r2SCAN+rVV10 predicts that Fm-3m CaF2(111) on P63mc ZnS(0001)A [4H polytype] has an interface dipole of -0.968 eV.
r2SCAN+rVV10 gives Fm-3m MgO(100) on Fd-3m Ge(100) an interface dipole of -0.234 eV.
r2SCAN+rVV10 gives trigonal Ti6O(0001) grown on rhombohedral CdCl2(0001) an interface dipole of 0.0482 eV.
r2SCAN+rVV10 predicts that hexagonal WSe2(0001) grown on orthorhombic InPO4(001) has an interface dipole of -1.01 eV.